DFT results

When NaAg$_2$AcF$_8$ (#97) is calculated with r2SCAN meta-GGA, the maximum spin moment within an atomic sphere is 0.58 Bohr magnetons and the energy of the lowest competing magnetic order relative to the lowest altermagnetic order is -2.7 meV per magnetic atom.
When RbSr$_2$PuO$_5$ (#71) is calculated with r2SCAN+U, the maximum spin moment within an atomic sphere is 2.77 Bohr magnetons.
When Ag$_4$Ni$_3$Sb$_2$O$_{10}$ (#12) is calculated with r2SCAN+U, the maximum spin moment within an atomic sphere is 1.69 Bohr magnetons.
We ran r2SCAN meta-GGA on GdNiBi (F-43m) and found that its maximum spin moment within an atomic sphere is 7.06 Bohr magnetons.
We ran r2SCAN+U on Rb$_3$AcPu$_2$O$_9$ (#5) and found that its maximum spin moment within an atomic sphere is 2.04 Bohr magnetons, its mean spin-splitting energy over the uppermost 1 eV of the occupied bands is 0.032 eV, its average spin splitting in the lowest 1 eV of unoccupied states is 0.025 eV and its energy of the lowest competing magnetic order relative to the lowest altermagnetic order is 1.7 meV per magnetic atom.
We ran r2SCAN meta-GGA on Sc4NbGa3 (I4/mcm) and found that its maximum spin moment within an atomic sphere is 0.16 Bohr magnetons.
We ran r2SCAN+U on RaCuCmO$_2$(BO$_3$) (#100) and found that its maximum spin moment within an atomic sphere is 6.52 Bohr magnetons, its mean spin-splitting energy over the uppermost 1 eV of the occupied bands is 0.010 eV, its average spin splitting in the lowest 1 eV of unoccupied states is 0.012 eV and its energy of the lowest competing magnetic order relative to the lowest altermagnetic order is 0.0 meV per magnetic atom.
We ran r2SCAN meta-GGA on ScCrMnC$_2$ (#12) and found that its maximum spin moment within an atomic sphere is 1.40 Bohr magnetons.
When GdAuSn (#186) is calculated with r2SCAN meta-GGA, the maximum spin moment within an atomic sphere is 7.11 Bohr magnetons and the energy of the lowest competing magnetic order relative to the lowest altermagnetic order is -15 meV per magnetic atom.
When MoCr$_2$Pt$_8$ (#12) is calculated with r2SCAN meta-GGA, the maximum spin moment within an atomic sphere is 3.04 Bohr magnetons.
We ran r2SCAN meta-GGA on Ra$_2$AcRuO$_6$ (#12) and found that its maximum spin moment within an atomic sphere is 1.63 Bohr magnetons.
When K$_6$Tl$_3$Cl$_{14}$ (#143) is calculated with r2SCAN+rVV10, the maximum spin moment within an atomic sphere is 0.21 Bohr magnetons.
When Ag$_2$Ni$_3$(HPO$_4$)(PO$_4$)$_2$ (#46) is calculated with r2SCAN+U, the maximum spin moment within an atomic sphere is 1.72 Bohr magnetons, the mean spin-splitting energy over the uppermost 1 eV of the occupied bands is 0.004 eV, the average spin splitting in the lowest 1 eV of unoccupied states is 0.011 eV and the energy of the lowest competing magnetic order relative to the lowest altermagnetic order is -0.4 meV per magnetic atom.
When Ba$_2$Ir$_3$O$_9$ (#197) is calculated with r2SCAN meta-GGA, the maximum spin moment within an atomic sphere is 0.33 Bohr magnetons.
We ran r2SCAN+U on K$_3$CaNi$_2$F$_9$ (#164) and found that its maximum spin moment within an atomic sphere is 1.74 Bohr magnetons.
When Ti12MoSn3 (Pmmm) is calculated with r2SCAN meta-GGA, the maximum spin moment within an atomic sphere is 0.68 Bohr magnetons.
We ran r2SCAN meta-GGA on Ti$_3$AuGa$_2$ (#123) and found that its maximum spin moment within an atomic sphere is 0.52 Bohr magnetons.
When VRu6Si5 (Cmmm) is calculated with r2SCAN meta-GGA, the maximum spin moment within an atomic sphere is 1.04 Bohr magnetons.
When LaFe2Si (R-3m) is calculated with r2SCAN meta-GGA, the maximum spin moment within an atomic sphere is 2.12 Bohr magnetons.
We ran r2SCAN meta-GGA on FeCoAl2 (I4/mmm) and found that its maximum spin moment within an atomic sphere is 1.96 Bohr magnetons.
We ran r2SCAN+U+rVV10 on manganese bromide (#166) and found that its maximum spin moment within an atomic sphere is 4.57 Bohr magnetons. Experimentally, MnBr2 (trigonal, P-3m1) has an ordered moment of 5 μB (for Mn, 1.35 K).
When VCoIr$_6$ (#123) is calculated with r2SCAN meta-GGA, the maximum spin moment within an atomic sphere is 2.14 Bohr magnetons.
We ran r2SCAN meta-GGA on Sc$_2$ZrFe$_4$Ge$_4$ (#71) and found that its maximum spin moment within an atomic sphere is 2.54 Bohr magnetons and its energy of the lowest competing magnetic order relative to the lowest altermagnetic order is -14 meV per magnetic atom.
We ran r2SCAN meta-GGA on BiRu$_2$O$_7$ (#24) and found that its maximum spin moment within an atomic sphere is 1.12 Bohr magnetons and its energy of the lowest competing magnetic order relative to the lowest altermagnetic order is -84 meV per magnetic atom.